DFT (r2SCAN) run on GaAs, arsenic–zinc complex (AsGa–ZnGa), most stable geometry for each charge state finished: relaxation volume in charge state +1 with the Fermi level at the valence band maximum = 3.9 Å³, relaxation volume of the defect with charge +1, electron chemical potential at the CBM = 21.7 Å³, (dE_f/dε_∥)_min over orientations, (001) biaxial strain, tension positive, q = +1, EF = E_VBM = -21 meV/%, upper bound over defect orientations of the formation energy change per unit tensile biaxial strain in the (001) plane, charge +1, Fermi level at VBM = -20 meV/%, minimum ∂E_form/∂ε over orientations, uniaxial tension along [110] with lateral relaxation, charge state +1, Fermi level at Ev = -10 meV/%, formation energy change per unit tensile strain under [110] uniaxial stress, highest value over orientations, q = +1, EF at the valence band maximum = -9 meV/%
DFT (r2SCAN) run on baddeleyite (ZrO2), gallium–vacancy complex (GaZr–VO), most stable geometry for each charge state (remark: not checked against measurements) finished: relaxation volume in charge state -1 with the Fermi level at the valence band maximum = -0.3 Å³, relaxation volume of the defect with charge -1, electron chemical potential at the CBM = -0.4 Å³, rate of change of the formation energy with equibiaxial tensile strain in (001), charge -1, Fermi level at the top of the valence band = 69 meV/%, strain coefficient of the formation energy for uniaxial stress along [100], tension positive, charge state q = -1, EF = VBM = -24 meV/%
hybrid DFT (HSE06) run on α-quartz SiO2, zirconium–vacancy complex (ZrSi–VO), most stable geometry for each charge state (remark: not checked against measurements) finished: defect relaxation volume for q = 0 = 18.2 Å³, rate of change of formation energy with (001) in-plane biaxial tensile strain at charge 0 = -67 meV/%, strain sensitivity of the defect formation energy under [100] uniaxial tensile stress, signed minimum over orientations (q = 0) = -66 meV/%, dE_f/dε for uniaxial stress ∥ [100] (ε > 0 in tension, q = 0, max. over orientations) = 3 meV/%
DD-r2SCAN run on Cu2O (space group Pn-3m), Cl on O's site next to a vacancy of O, in its lowest form at each charge (remark: not checked against measurements) finished: defect relaxation volume for q = 0 = -11.1 Å³
RPBE run on Co (space group P6_3/mmc), helium hopping between interstitial positions, ferromagnetic, at the highest saddle for diffusion along [001], He next to 6 Co (remark: rough, from a coarse k-mesh) finished: V_rel = 7.8 Å³
DFT (r2SCAN) run on cubic Y2O3 (space group Ia-3), substitutional calcium impurity at the yttrium site (CaY), most stable geometry for each charge state (remark: not checked against measurements) finished: relaxation volume in charge state -1 with the Fermi level at the valence band maximum = 2.8 Å³, relaxation volume of the defect with charge -1, electron chemical potential at the CBM = -1.5 Å³, rate of change of the formation energy with equibiaxial tensile strain in (001), charge -1, Fermi level at the top of the valence band = -26 meV/%, minimum ∂E_form/∂ε over orientations, uniaxial tension along [110] with lateral relaxation, charge state -1, Fermi level at Ev = -15 meV/%, formation energy change per unit tensile strain under [110] uniaxial stress, highest value over orientations, q = -1, EF at the valence band maximum = -6 meV/%
hybrid DFT (HSE06) run on GaN, fluorine–vacancy complex (FN–VGa), most stable geometry for each charge state (remark: the spin is unsure; not checked against measurements) finished: relaxation volume in charge state +1 with the Fermi level at the valence band maximum = 5.9 Å³, relaxation volume of the defect with charge +1, electron chemical potential at the CBM = 12.0 Å³, rate of change of the formation energy with equibiaxial tensile strain in (001), charge +1, Fermi level at the top of the valence band = -148 meV/%, minimum ∂E_form/∂ε over orientations, uniaxial tension along [100] with lateral relaxation, charge state +1, Fermi level at Ev = -58 meV/%, formation energy change per unit tensile strain under [100] uniaxial stress, highest value over orientations, q = +1, EF at the valence band maximum = -34 meV/%
DFT-PBEsol run on HfSiO4 (space group I4_1/amd), sulfur–vacancy complex (SO–VO), in the energetically most favorable arrangement on its migration route (remark: not checked against measurements) finished: defect relaxation volume for q = 0 = 6.2 Å³
DD-r2SCAN run on CaF2 (space group Fm-3m), O on F's site next to interstitial F, in its lowest form at each charge (remark: the spin is unsure; not checked against measurements) finished: defect relaxation volume for q = 0 = 8.3 Å³, rate of change of formation energy with (001) in-plane biaxial tensile strain at charge 0 = -70 meV/%, strain sensitivity of the defect formation energy under [110] uniaxial tensile stress, signed minimum over orientations (q = 0) = -35 meV/%, dE_f/dε for uniaxial stress ∥ [110] (ε > 0 in tension, q = 0, max. over orientations) = -4 meV/%
hybrid DFT (HSE06) run on sinoite (Si2N2O), fluorine–fluorine complex (FO–FO), most stable geometry for each charge state (remark: the pair may not be bound; not checked against measurements) finished: relaxation volume in charge state -2 with the Fermi level at the valence band maximum = -8.3 Å³, relaxation volume of the defect with charge -2, electron chemical potential at the CBM = -26.9 Å³, rate of change of the formation energy with equibiaxial tensile strain in (001), charge -2, Fermi level at the top of the valence band = 253 meV/%, strain coefficient of the formation energy for uniaxial stress along [100], tension positive, charge state q = -2, EF = VBM = 156 meV/%
DFT (r2SCAN) run on monoclinic Ga2O3, beryllium–hydrogen complex (Be_Ga–H_i), most stable geometry for each charge state (remark: not checked against measurements) finished: relaxation volume in charge state +1 with the Fermi level at the valence band maximum = -4.7 Å³, relaxation volume of the defect with charge +1, electron chemical potential at the CBM = 2.5 Å³
DFT (r2SCAN) run on HfZrO4 (space group Pc), aluminum–titanium complex (AlHf–TiHf), ordered alloy, lowest-energy configuration for each charge state (remark: the pair may not be bound; not checked against measurements) finished: relaxation volume in charge state -3 with the Fermi level at the valence band maximum = 2.6 Å³, relaxation volume of the defect with charge -3, electron chemical potential at the CBM = -3.6 Å³
hybrid DFT (HSE06) run on ZnSe, substitutional silver impurity at the zinc site (AgZn), most stable geometry for each charge state (remark: not checked against measurements) finished: defect relaxation volume for q = 0 = 6.6 Å³, biaxial strain coefficient of the defect formation energy ((001) plane, tensile positive), lowest value over all orientations, charge state 0 = -71 meV/%, (dE_f/dε_∥)_max over orientations, (001) biaxial strain, tension positive, q = 0 = 3 meV/%, strain sensitivity of the defect formation energy under [110] uniaxial tensile stress, signed minimum over orientations (q = 0) = -36 meV/%, dE_f/dε for uniaxial stress ∥ [110] (ε > 0 in tension, q = 0, max. over orientations) = 2 meV/%
DFT (r2SCAN) run on C (space group Fd-3m), beryllium–magnesium complex (BeC–MgC), most stable geometry for each charge state finished: relaxation volume in charge state -1 with the Fermi level at the valence band maximum = 10.9 Å³, relaxation volume of the defect with charge -1, electron chemical potential at the CBM = 10.0 Å³, (dE_f/dε_∥)_min over orientations, (001) biaxial strain, tension positive, q = -1, EF = E_VBM = -593 meV/%, upper bound over defect orientations of the formation energy change per unit tensile biaxial strain in the (001) plane, charge -1, Fermi level at VBM = -521 meV/%, minimum ∂E_form/∂ε over orientations, uniaxial tension along [110] with lateral relaxation, charge state -1, Fermi level at Ev = -379 meV/%, formation energy change per unit tensile strain under [110] uniaxial stress, highest value over orientations, q = -1, EF at the valence band maximum = -206 meV/%
DD-r2SCAN run on 4H-SiC, magnesium–silicon complex (MgSi–SiC), most stable geometry for each charge state (remark: not checked against measurements) finished: relaxation volume in charge state -1 with the Fermi level at the valence band maximum = 20.2 Å³, relaxation volume of the defect with charge -1, electron chemical potential at the CBM = 19.7 Å³, rate of change of the formation energy with equibiaxial tensile strain in (001), charge -1, Fermi level at the top of the valence band = -687 meV/%, strain coefficient of the formation energy for uniaxial stress along [100], tension positive, charge state q = -1, EF = VBM = -274 meV/%
DFT (r2SCAN) run on Si, selenium–vacancy complex (SeSi–VSi), most stable geometry for each charge state finished: relaxation volume in charge state +1 with the Fermi level at the valence band maximum = -9.9 Å³, relaxation volume of the defect with charge +1, electron chemical potential at the CBM = -12.7 Å³, (dE_f/dε_∥)_min over orientations, (001) biaxial strain, tension positive, q = +1, EF = E_VBM = 28 meV/%, upper bound over defect orientations of the formation energy change per unit tensile biaxial strain in the (001) plane, charge +1, Fermi level at VBM = 170 meV/%, minimum ∂E_form/∂ε over orientations, uniaxial tension along [110] with lateral relaxation, charge state +1, Fermi level at Ev = -22 meV/%, formation energy change per unit tensile strain under [110] uniaxial stress, highest value over orientations, q = +1, EF at the valence band maximum = 182 meV/%
DFT (r2SCAN) run on β-Si3N4 (space group P63/m), Si on N's site next to Ti on Si's site, in its lowest form at each charge (remark: not checked against measurements) finished: defect relaxation volume for q = 0 = 5.4 Å³
DD-r2SCAN run on α-Al2O3, carbon–hafnium complex (CAl–HfAl), most stable geometry for each charge state (remark: not checked against measurements) finished: relaxation volume in charge state +2 with the Fermi level at the valence band maximum = 12.9 Å³, relaxation volume of the defect with charge +2, electron chemical potential at the CBM = 28.9 Å³, rate of change of the formation energy with equibiaxial tensile strain in (001), charge +2, Fermi level at the top of the valence band = -104 meV/%, strain coefficient of the formation energy for uniaxial stress along [100], tension positive, charge state q = +2, EF = VBM = -37 meV/%
DFT (r2SCAN) run on AlN, calcium–sulfur complex (CaAl–SN), most stable geometry for each charge state (remark: the pair may not be bound; not checked against measurements) finished: relaxation volume in charge state +2 with the Fermi level at the valence band maximum = 24.4 Å³, relaxation volume of the defect with charge +2, electron chemical potential at the CBM = 37.9 Å³, rate of change of the formation energy with equibiaxial tensile strain in (001), charge +2, Fermi level at the top of the valence band = -333 meV/%, minimum ∂E_form/∂ε over orientations, uniaxial tension along [100] with lateral relaxation, charge state +2, Fermi level at Ev = -119 meV/%, formation energy change per unit tensile strain under [100] uniaxial stress, highest value over orientations, q = +2, EF at the valence band maximum = -119 meV/%
DFT (r2SCAN) run on zinc-blende ZnS (space group F-43m), interstitial Ga, in the lowest form on its migration path (remark: a rival form or path lies close; not checked against measurements) finished: relaxation volume in charge state +3 with the Fermi level at the valence band maximum = 30.3 Å³, relaxation volume of the defect with charge +3, electron chemical potential at the CBM = 58.4 Å³
hybrid DFT (HSE06) run on zinc-blende GaP (space group F-43m), interstitial Mn, in the lowest form on its migration path (remark: not checked against measurements) finished: relaxation volume in charge state +2 with the Fermi level at the valence band maximum = 17.4 Å³, relaxation volume of the defect with charge +2, electron chemical potential at the CBM = 11.0 Å³
DD-r2SCAN run on zinc-blende InP (space group F-43m), Bi on In's site, in its lowest form at each charge finished: relaxation volume in charge state +2 with the Fermi level at the valence band maximum = 12.0 Å³, relaxation volume of the defect with charge +2, electron chemical potential at the CBM = 40.1 Å³, rate of change of the formation energy with equibiaxial tensile strain in (001), charge +2, Fermi level at the top of the valence band = -49 meV/%, strain coefficient of the formation energy for uniaxial stress along [110], tension positive, charge state q = +2, EF = VBM = -24 meV/%
DD-r2SCAN run on zinc-blende SiGe, substitutional gold impurity at the silicon site (AuSi), ordered alloy, lowest-energy configuration for each charge state (remark: the spin is unsure; not checked against measurements) finished: relaxation volume in charge state +1 with the Fermi level at the valence band maximum = 5.2 Å³, relaxation volume of the defect with charge +1, electron chemical potential at the CBM = 2.5 Å³, (dE_f/dε_∥)_min over orientations, (001) biaxial strain, tension positive, q = +1, EF = E_VBM = -112 meV/%, upper bound over defect orientations of the formation energy change per unit tensile biaxial strain in the (001) plane, charge +1, Fermi level at VBM = 116 meV/%, minimum ∂E_form/∂ε over orientations, uniaxial tension along [110] with lateral relaxation, charge state +1, Fermi level at Ev = -54 meV/%, formation energy change per unit tensile strain under [110] uniaxial stress, highest value over orientations, q = +1, EF at the valence band maximum = 56 meV/%
DFT (r2SCAN) run on Al8Mo3 (space group C2/m), interstitial C next to a vacancy of Al, vacancy on the 4i Al site whose nearest neighbor is Mo at 2.55 Å, cell with β = 101° finished: point-defect relaxation volume from a 220-site supercell calculation = 1.7 Å³, minimum interatomic distance between the defect atom and Mo = 1.93 angstrom, separation between the C defect and the vacancy center = 1.76 angstrom